Simulation summary

Task: estimate the r2SCAN ΔSCF on r2SCAN+rVV10 geometries result for a C atom (bonded to 3 H and C; 1.8 Å above the adsorbate-free surface's top heavy atom) of intact adsorbed Ti(OiPr)4 on pristine (0001) facet of β-phase Si₃N₄ (coverage 0.67 per nm²) (remark: its lab check passed, but had no case like this; the surface is metastable, as it has a lower form).
Answer: binding energy E_b of the carbon 1s level with respect to the vacuum level of the surface without adsorbates (calibrated to one measured line) 290.75 eV